Calculated properties

the aqueous reaction S(O)2(OH)(OOH) + Si(SiH3)4 → H2SO4 + Si(SiH3)3(OSiH3), undissociated molecules at 1 mol/L in pure water, no explicit solvent | r2SCAN-D4/SMD//B3LYP-D4 (remark: checked against only a few measurements) | free-energy change ΔG from reactants to products at 25 °C: -466.2 kJ mol⁻¹
the aqueous reaction H5FO9Si6 (SMILES F[Si]12O[SiH]3O[SiH]4O[SiH](O3)O[SiH](O[SiH](O4)O1)O2) + H2O → H7FO10Si6 (SMILES O[SiH]1O[SiH]2O[SiH](O1)O[SiH]1O[SiH](O2)O[Si](O)(F)O1), undissociated molecules at 1 mol/L in pure water, no explicit solvent | PBE0-D3(BJ)/SMD//B3LYP-D4 (remark: checked against only a few measurements) | free-energy change ΔG from reactants to products at 25 °C: 5.7 kJ mol⁻¹